Q: What does DFT (PBEsol) give for MgMnTeO6 (space group P312) (pressurized to 4 GPa) (remark: not the ground state)?
A: The relative change in volume ΔV/V_0 is -2.986 %.

Task: estimate the DFT (r2SCAN) result for ordered CoGa0.75Al0.25 (space group R-3m) (pressurized to 4.5 GPa).
Answer: relative change in volume ΔV/V_0 -2.103 %

Q: What does DFT (r2SCAN) give for Ca2IrZnC (space group P4/mmm) (pressurized to 15 GPa)?
A: The relative change in volume ΔV/V_0 is -14.32 %.

Q: What does DFT (r2SCAN) give for Ru3CoNiAl5 (space group P4mm) (pressurized to 4 GPa)?
A: The relative change in volume ΔV/V_0 is -1.876 %.